Calculated properties

| Crystal | System | Functional | Result |
|---|---|---|---|
| SiCl₂I₂ on the Ni/Si-terminated NiSi(010) surface (b < a < c setting) | - | rev-vdW-DF2 | change in zero-point energy upon adsorption 0 eV; net QTAIM charge on the adsorbate -0.07 e; ΔΦ (after minus before adsorption) at one adsorbate per 1.16 nm² -0.41 eV; harmonic ν_max of the adsorbate 549 cm-1 |
| MgO | Mg-site K | HSE06 | nearest-neighbour K–O distance, charge state +1 2.23 angstrom; displacement of K from the lattice site in charge state +1 0.03 angstrom |